Q: What does r2SCAN ΔSCF on r2SCAN+rVV10 geometries give for a C atom (bonded to H and 2 C; one of 5 alike) of intact adsorbed aniline on a-Al$_2$O$_3$ with OH coverage of 7.2 nm⁻² (θ = 0.90 nm⁻²) (remark: one small patch, and a learned potential made the glass; the surface is metastable, as it has a lower form)?
A: The binding energy E$_b$ of the carbon 1s level with respect to the vacuum level of the surface without adsorbates (calibrated to one measured line) is 290.20 eV.

Task: estimate the transition-state theory on r2SCAN+rVV10 result for Mo(CO)6 adsorbed on a full inhibitor layer of butyltrihydroxysilane (bound by Si(nBu)(OH)3 + H* → SiC4H11O2* + H2O; 2.8 per nm²), less one molecule per cell, on amorphous SiO2 with 4.1 OH per nm² (1.45 nm² cell) (remark: not checked against measurements; one patch of a glass that a learned potential made; the slab has a lower form; with estimated vibrations).
Answer: Arrhenius E$_a$ for molecular desorption at 250 °C 0.68 eV, log10 of the pre-exponential factor for molecular desorption in s⁻¹ at 250 °C 16.4, lg(k$_{des}$/s⁻¹), molecular desorption, T = 150 °C 8.3, lg(k$_{des}$/s⁻¹), molecular desorption, T = 250 °C 9.9 and lg(k$_{des}$/s⁻¹), molecular desorption, T = 350 °C 10.9

Task: estimate the r2SCAN + dilute-defect thermodynamics result for an Al vacancy in hexagonal WAl$_5$ (space group #182) (Al 2b site) (remark: not checked against measurements).
Answer: effective E$_f$ of the defect in stoichiometric material at low T 1.77 eV

Task: estimate the RPBE-D3//r2SCAN+rVV10 result for hexafluoroacetylacetone (enol) adsorbed on bare monoclinic ZrO2(-111) (not dissociated, surface concentration 0.75E14 cm-2) (remark: not checked against measurements; at best metastable, as a reacted form is lower in r2SCAN+rVV10).
Answer: adsorption energy E$_{ads}$ (negative = exothermic) -1.39 eV